{"compound": "In4Al3Sb7", "space_group": "Imm2", "system": "Pb substituting for In (site 2 of 2), 1 in 8", "method": "LDA", "energy of substitution [eV]": 0.9}
{"compound": "orthorhombic Cu3SbS4", "space_group": "#31", "system": "Hf_Sb center, 1 in 4", "method": "HSE06", "energy of substitution [eV]": -3.3}
{"compound": "hexagonal Sc3Ni2In4", "space_group": "#174", "system": "Pb_In center (11-fold site), 1 in 12", "method": "r2SCAN+rVV10+SOC", "remark": "doubtful: it includes the strain energy of another functional's geometry", "energy of substitution [eV]": 0.3}
{"compound": "Ba2LaRuO6", "space_group": "R-3", "system": "Y substituting for Ba, 1 in 6", "method": "HSE06", "remark": "not the ground state; doubtful: it includes the strain energy of another functional's geometry", "energy of substitution [eV]": -1.1}
{"compound": "A15 Ta3Au", "space_group": "#223", "system": "Y_Ta center, 1 in 24", "method": "r2SCAN", "energy of substitution [eV]": 0.5}
{"compound": "rhombohedral MgGeSn2O6", "space_group": "#146", "system": "Pb_Sn center (site 2 of 2), 1 in 8", "method": "r2SCAN", "energy of substitution [eV]": 2.6}
{"compound": "monoclinic Sr3Mg2In9", "space_group": "#12", "system": "Ag_In center (8-fold site), 1 in 18", "method": "r2SCAN", "energy of substitution [eV]": 0.0}
{"compound": "monoclinic Co3Ni5Ge8", "space_group": "#6", "system": "Sb_Ge center (site 2 of 8), 1 in 16", "method": "LDA", "remark": "doubtful: it includes the strain energy of another functional's geometry", "energy of substitution [eV]": 0.6}
{"compound": "tetragonal Cu2MnSiSe4", "space_group": "#121", "system": "B_Si center, 1 in 4", "method": "PET-OMat-S (machine-learned potential)", "energy of substitution [eV]": 0.9}
{"compound": "YCd2BiO6", "space_group": "R3", "system": "W substituting for Bi, 1 in 4", "method": "PBEsol", "energy of substitution [eV]": -4.6}
{"compound": "SbGaS2Te", "space_group": "Cc", "system": "Se substituting for Te, 1 in 6", "method": "HSE06", "remark": "doubtful: it includes the strain energy of another functional's geometry", "energy of substitution [eV]": -0.4}
{"compound": "tetragonal MnFeNi6", "space_group": "#123", "system": "Pd_Ni center (next to 2 Fe, 2 Mn and 8 Ni), 1 in 24", "method": "PBEsol", "energy of substitution [eV]": 0.2}
{"compound": "cubic DyCu2In", "space_group": "#225", "system": "Hf_Dy center, 1 in 8", "method": "PBEsol", "energy of substitution [eV]": -0.2}
{"compound": "NiAs-type PdTe", "system": "vanadium dopant on a palladium site, 1 in 16", "method": "r2SCAN", "energy of substitution [eV]": -0.1}
{"compound": "tetragonal ZrNbSi2As2", "space_group": "#99", "system": "Hf_Zr center, 1 in 4", "method": "r2SCAN-L", "remark": "doubtful: it includes the strain energy of another functional's geometry", "energy of substitution [eV]": 0.2}
{"compound": "tetragonal Sr2Pd4Zn3Al", "space_group": "#115", "system": "In_Al center, 1 in 4", "method": "optB88-vdW", "remark": "doubtful: it includes the strain energy of another functional's geometry", "energy of substitution [eV]": 0.5}